Simulation summary

Within r2SCAN with semicore states, an O atom (bonded to 3 In at 2.08 to 2.13 Å) in amorphous In-Zn mixed oxide with a molar In-to-Zn ratio of 5:1 (pristine, quenched model 2) (remark: such values missed their lab check; a learned potential made the glass) is found to have a ¹⁷O quadrupole coupling C_Q (eQV_zz/h) of 4.22 MHz. An In atom (bonded to 5 O at 2.06 to 2.22 Å) in amorphous In-Ga oxide (In:Ga = 2:1) (defect-free, quenched sample 2) was studied in r²SCAN (remark: such values missed their lab check, which had only other elements; a learned potential made the glass), where its C_Q (e²qQ/h) of ¹¹⁵In equals 203 MHz and its asymmetry parameter η of the electric field gradient tensor equals 0.30. Within r²SCAN, cubic W (tungsten) [Im-3m, no. 229] (uniaxial strain εzz, z ⊥ (100), εxx = εyy = εxy = 0) (remark: past the first instability in r2SCAN) is found to have a true tensile stress at 18% strain of 51.2 GPa, a true tensile stress at 21% strain of 53.9 GPa, a true tensile stress at 24% strain of 55.8 GPa, a true tensile stress at 27% strain of 57.1 GPa, a true tensile stress at 30% strain of 57.3 GPa and a true tensile stress at 33% strain of 56.6 GPa. The complex formed by tungsten substituting for indium and an indium vacancy in monoclinic InGaZnO4 (IGZO) [P2/m, no. 10] (Ga and Zn ordered in rows, charge +2, spin 1, on the In site with 6 O at a mean 2.19 Å and the In site with 6 O at a mean 2.19 Å, about C2 symmetry, nucleus: O with 2 Ga at 1.90 Å and 1 Zn at 1.99 Å, 2.85 Å from the atom with the most spin, mean of 2 alike) was studied in HSE06, where its ¹⁷O Fermi contact term equals -1.89 MHz, its uniaxial hyperfine constant b of the oxygen-17 nucleus (A∥ = a + 2b) equals -2.39 MHz, its oxygen-17 quadrupole coupling constant (QCC) equals 5.13 MHz, its ηQ equals 0.32, its site spin magnetisation (Voronoi-cell integration) equals 0.024 electrons and its s contribution to the site's PAW-sphere spin magnetisation equals 0.001 electrons. Within B2GP-PLYP-D3(BJ)//ωB97X-D3(BJ), gaseous Ru(Me-amd) (name: (N,N'-dimethylacetamidinato)ruthenium) (remark: a ground state's spin is unsure) is found to have a ΔE_elec (doublet − quartet) of 0.12 eV. a SrRuO3/t-PbTiO3 (P4mm)/SrRuO3 (001) junction with SrO-terminated electrodes at zero bias (short circuit) (17-cation-layer film, TiO2 termination, SrRuO3 (cubic perovskite) strained to the film lattice, abrupt monodomain model) was studied in PBEsol on r2SCAN+rVV10 geometries (remark: the same calculation in HSE06 missed its lab check; sensitive to spin; carriers spilled into the film in r2SCAN+rVV10, so barriers and fields reflect a pinned band edge, not the interface), where its electron barrier Φe at the interface with negative bound polarization charge equals 1.13 eV, its electron SBH at the interface on the head side of the polarization vector equals -0.15 eV, its hole Schottky barrier height with polarization pointing away from the interface equals 0.45 eV and its hole Schottky barrier height with polarization pointing toward the interface equals 1.73 eV. Within harmonic transition-state theory on RPBE//rev-vdW-DF2, the reaction Mo(PhEt)* → Mo* + PhEt* on Mo(110) (PhEt: ethylbenzene) is found to have a log10(kf/s⁻¹) at 200 °C of 8.0, a log10(kf/s⁻¹) at 300 °C of 8.8, a log10(kf/s⁻¹) at 400 °C of 9.5 and a common logarithm of the rate constant of the back reaction in s⁻¹ per site, at 300 °C and unit coverages of 7.4. B2 adsorbed on Ru(10-15) was studied in rev-vdW-DF2 (remark: some starts fell apart, so it may be short-lived), where its d(B_ads–Ru_surf), shortest equals 1.94 angstrom and its intra-adsorbate B–B bond length equals 1.63 angstrom. Within ωB97M-V/C-PCM//B3LYP-D4, the cleavage of the Sn–O bond by aqueous HF2⁻ in the Sn(OH)3-OSn(OH)3 cluster model of SnO2 (3 additional explicit H₂O, etchant at 1 mol L⁻¹, path starting with binding of the new group at the metal center) (remark: this method missed its lab check; includes the metal's uptake of water; the metal may hold too few waters; forms with a further bridge, which can be much lower, were left out) is found to have a ΔGPC relative to isolated reactants (T = 25 °C) of -119.6 kJ mol⁻¹. the gas-phase dissociative electron attachment e⁻ + AlCl2(OSiMe3) → AlCl2 + OSiMe3⁻ was studied in r2SCAN-D4//ωB97X-D3(BJ) (remark: not checked against measurements), where its 0 K thermochemical limit for the reaction equals 2.66 eV. Within r²SCAN, a Zn atom (neighbours O at 1.87, 1.94, 2.00 and 2.10 Å; nearest metal Zn at 2.83 Å; 3.14 Å from the defect) at interstitial H (charge 0; as H on metal; nearest metals Zn at 1.7 Å, Zn at 2.0 Å, Zn at 2.0 Å, Zn at 2.7 Å and Zn at 3.1 Å) in amorphous In-Zn mixed oxide with a molar In-to-Zn ratio of 1:3 (remark: a learned potential made the glass; the structure isn't a minimum in HSE06; this form is never the stable one in HSE06) is found to have an atomic s spin population ρs in the PAW sphere of -0.001 electrons, a p component of the local spin magnetization in the PAW sphere of -0.002 electrons and a local d spin magnetization in the PAW sphere of 0.004 electrons. the gas-phase reaction GaH(NMe2)2 → GaH(NMe2) + NMe2 was studied in PBE0-D3(BJ) (remark: not checked against measurements), where its bond dissociation enthalpy (BDE) at 298 K equals 298.4 kJ mol⁻¹ and its ΔS of reaction at T = 298 K and p = 1 bar equals 189 J/(mol K). the gas-phase reaction InMe2(NHiPr) → InHMe2 + HN=CMe2 was studied in ωB97M-V//PBE0-D3(BJ) (remark: not checked against measurements), where its enthalpy of reaction at 298 K equals 94.2 kJ mol⁻¹, its ΔGr at 298 K and 1 bar equals 43 kJ mol⁻¹, its ΔGr at 500 K and 1 bar equals 6 kJ mol⁻¹ and its ΔGr at 700 K and 1 bar equals -32 kJ mol⁻¹. Within LC-ωPBE-D3(BJ)/SMD//B3LYP-D4, Si–N bond rupture upon NH3 attack on the silicon nitride model compound Si(NHSiH3)2(OH)-NHSiH3 in aqueous media (3 added explicit waters, c(etchant) = 1 mol/L, associative path instead of the lowest path located) (remark: this method missed its lab check; ωB97M-V's Si-N barriers are far below those from measured etch rates) is found to have a ΔG‡ at 25 °C (maximum rise in G from the reactants or any prior minimum) of 100.8 kJ mol⁻¹. Within DD-r2SCAN, Co on B's site in cubic BAs [F-43m] (net spin 2 μB at charge 0 and 3 μB at charge -1) (remark: from an extrapolated curve; such barriers missed their lab check, and real ones can be far lower) is found to have a classical thermal barrier for hole capture from the 1D configuration-coordinate model, starting charge state -1 of 0.47 eV. Within PBE0-D3(BJ) on r2SCAN+rVV10 geometries, one HCl molecule in amorphous carbon-doped silicon oxide (SiCOH) with a methyl/Si molar ratio of unity (represented by Si22C22O33H66) (remark: not checked against measurements; the glass is a bond-switching model; in some cells a lower path may be missing, or the top is approximate, as no saddle converged, or one of the path's saddles is unconfirmed, so the barrier may be too low) is found to have an overall permeation barrier along the optimal minimum-energy path (MEP) through the glass, referenced to the isolated gas species (5-cell median) of 0.06 eV and a median diffusion barrier over 5 cells (highest point on the lowest-barrier path through the glass, relative to the lowest-energy site) of 0.51 eV. Within r2SCAN-D4//ωB97X-D3(BJ), dissociative ionization of gaseous BFBr2 into BFBr + Br⁺ + 2 e⁻ by electron impact (remark: not checked against measurements) is found to have a 0 K thermochemical limit for the reaction of 16.03 eV. interstitial O2 in amorphous In-Ga-O (In:Ga = 1:2) (site beside a cavity, triplet O2 when q = 0, no metal–O bond at either end, n-type limit with EF at the CBM, vs. O2 gas) was studied in DD-PBE0 (remark: a learned potential made the glass; not checked against measurements, and a related check on crystals missed; without dispersion; one site in one model), where its defect formation energy, q = 0 equals 1.27 eV. the reaction N2H4* + F* → NH2NH* + HF* on Ir(111) precovered with 7.8 F per nm² (1.03 nm² cell) was studied in optB88-vdW//rev-vdW-DF2 (remark: the same calculation in rev-vdW-DF2 missed its lab check on clean surfaces' barriers), where its ΔEa,app (covered − clean), with gas-phase reference states equals -1.41 eV. Within ωB97M-V//ωB97X-D3(BJ), the gas-phase ion-pair process e + Si2F6 → SiF3⁺ + SiF3⁻ + e (parent molecule: hexafluorodisilane) (remark: not checked against measurements) is found to have a 0 K thermochemical limit for the reaction of 10.20 eV. Within CCSD(T)//ωB97X-D3(BJ), the BH2⁺ + OH⁻ channel in the electron-impact ion-pair dissociation of gas-phase BH2(OH) (remark: not checked against measurements) is found to have a 0 K thermochemical limit for the reaction of 12.91 eV. Within r²SCAN, an In atom (neighbours O at 2.09, 2.22, 2.24, 2.30 and 2.45 Å; H at 1.79 Å; nearest metal In at 3.11 Å; 1.79 Å from the defect) at an O vacancy holding two H (charge 0; as two H on metals; the missing O was bonded to 3 In and 1 Zn; nearest metals In at 2.0 Å, In at 2.5 Å, Zn at 2.5 Å, In at 2.7 Å and In at 2.8 Å) in amorphous indium gallium zinc oxide with an atomic ratio of In:Ga:Zn = 5:1:3 (remark: such values missed their lab check, which had only other elements; a learned potential made the glass; includes a lasting rearrangement of the glass) is found to have a C_Q (e²qQ/h) of ¹¹⁵In of -383 MHz and an asymmetry parameter η of the electric field gradient tensor of 0.28. Lu5Si3C [P63/mcm] (r2SCAN structure) was studied in r2SCAN + Boltzmann transport with a constant mean free path (remark: this method missed its lab check; a component's sign depends on the scattering that is assumed; so anisotropic that a polycrystal's value can lie far from the mean), where its ordinary Hall effect (OHE) coefficient in a weak a-axis magnetic field at 295 K (negative for electrons) equals 11.3 ×10⁻¹⁰ m³/C, its ordinary Hall coefficient R0 in the low-field limit (T = 295 K, H ∥ c, negative for electrons) equals -4.17 ×10⁻¹⁰ m³/C and its low-field ordinary Hall constant at 295 K, averaged over field directions (positive if hole-like) equals 6.14 ×10⁻¹⁰ m³/C. Within transition-state theory on rev-vdW-DF2//r2SCAN+rVV10 (no better than guessing on published processes), the initial uptake of bis(ethylcyclopentadienyl)ruthenium after the inhibitor butanal (100 Pa; a layer with a one-molecule gap in each cell wherever it stays) on bare Ru(0001) versus amorphous Si3N4 with 4.3 NH2 and 4.3 NH per nm² (precursor gas at 10 Pa) (remark: this method missed its lab check on sticking probabilities; first steps on ideal surfaces, not a film's selectivity; one patch of a glass that a learned potential made; the slab has a lower form; this approach missed its lab check on selectivity; uptake on Ru(0001) may be too high; uptake on Si3N4 is rough) is found to have a log10(R_Ru(0001)/R_Si3N4) for uptake at 150 °C of 24.2, a log10(R_Ru(0001)/R_Si3N4) for uptake at 250 °C of 20.1 and a log10(R_Ru(0001)/R_Si3N4) for uptake at 350 °C of 17.0.